InGa2B2P5 (R3m); BEEF-vdW; volume: 18 Å³/atom
Ag2InBO4 (I-4); SevenNet-0 (machine-learned potential); formation energy: -1.2 eV/atom
In5N2P2As (R3m); DFT-HSE06; volume: 22 Å³/atom
SrLaAg2Sb2 (P-3m1); DFT-HSE06; density of states within about 0.2 eV of the Fermi level: 0.317 states/eV per atom; shear modulus (Hill average): 29.56 GPa; Young's modulus (Hill average): 74.82 GPa; elastic constant C11: 116.6 GPa; elastic constant C12: 41.52 GPa; elastic constant C13: 34.97 GPa
Hg2SnGeP4 (I-4); DFT (LDA); volume: 23 Å³/atom
BaMnWO6 (P312), +2% uniaxial strain along [11-20]; CHGNet 0.3.0 (machine-learned potential); energy relative to the unstrained cell: 1.602 meV/atom; uniaxial stress, positive in tension: 1.762 GPa
Be2Zn3S4Se (I-4m2); DFT-HSE06; calculated smallest direct gap: 3.908 eV
Mg2AlGeP (P21/m); PET-OMAD-S (machine-learned potential); volume: 20 Å³/atom
CdSiF6 (R-3), +1% biaxial strain in the (10-10) plane; DFT-HSE06; calculated band gap: 7.4 eV
corundum-type Ti2O3; DFT-PBEsol; calculated band gap: 0.0 eV; vs observed: band gap 0.2 eV (corundum, approximate, semiconducting phase below 390 K)
La2Rh3Ge (R-3m), -1.5% biaxial strain in the (0001) plane; DFT-HSE06; calculated band gap: 0.0 eV
V2Pd (P4/nmm), at 4 GPa; DFT-HSE06 (remark: doubtful: the k-mesh, or the interpolation on it, may be too coarse); lowest optical phonon at the zone centre (negative if imaginary): 79.55 cm⁻¹
AgZnBiO4 (I-4); DFT-PBEsol (remark: without LO-TO splitting); highest zone-center phonon frequency: 535 cm-1
TiSi3C4 (P3m1), +0.8% uniaxial strain along [0001]; DFT-r2SCAN; mean transverse strain: -0.112 %
In4AlSb5 (R3m); r2SCAN+SOC; volume: 34 Å³/atom
CaAl2Te4 (I422); B1WC; calculated band gap: 2.2 eV
ZrTi4VN6 (R3); DFT-HSE06; volume: 10 Å³/atom
Ba3HfTi2O9 (P-3m1); DFT-r2SCAN; highest zone-centre vibration of the computed cell: 778.0 cm⁻¹
HfO2 (P42/nmc), +2% uniaxial strain along [110], other dimensions held; DFT-r2SCAN; energy relative to the unstrained cell: 6.794 meV/atom; uniaxial stress, positive in tension: 9.683 GPa
CuInGeS4 (I-4); DFT-PBEsol (remark: doubtful); static dielectric constant: 11
CoB2 (Pmmn); RPA@r2SCAN (remark: doubtful: it includes the strain energy of another functional's geometry); formation energy: 0.0 eV/atom
AlN (P42/mnm), +3% uniaxial strain along [110], other dimensions held; MEAM (force field) (remark: doubtful: it relaxed to a cell whose proportions differ from the given one's by over 8%); energy relative to the unstrained cell: 8.330 meV/atom; uniaxial stress, positive in tension: 8.004 GPa
Hg3Zn3SeS3Te2 (Cm); DFT-r2SCAN; formation energy: -0.5 eV/atom
Li2MgBr2Cl2 (Cmmm); BLYP (remark: doubtful: it includes the strain energy of another functional's geometry); formation energy: -1.8 eV/atom
Ga3P2As (C222), on the lattice of In3P2As; HISS; calculated smallest direct gap: 0.593 eV
La6LuScO2 (Fm-3m), +0.5% biaxial strain in the (001) plane; DFT-PBEsol; lowest optical phonon at the zone centre (negative if imaginary): 48.44 cm⁻¹
ZrHf2B6 (P6/mmm); DFT (LDA); volume: 10 Å³/atom
CaLaAgGa (F-43m), on the lattice of CaLaCuGa; PET-OMat-S (machine-learned potential); lowest optical phonon at the zone centre (negative if imaginary): 84.87 cm⁻¹
NbCo2B4 (Immm); optB88-vdW; volume: 9 Å³/atom
Na7LiTe4 (P-43m); DFT-PBEsol; static dielectric constant: 8
half-Heusler ZrCoBi, -1% uniaxial strain along [110]; DFT-PBEsol; volume: 19 Å³/atom
Bi2AsS (R-3m); MS-B86bl; density of states within about 0.2 eV of the Fermi level: 0.458 states/eV per atom; mean Fermi velocity: 8.948 10⁵ m/s